1. Sn3PbS4 (Pm-3m): PBE0 (remark: doubtful: it includes the strain energy of another functional's geometry) mixing energy relative to PbS and SnS in the Fm-3m structure 25.76 meV/atom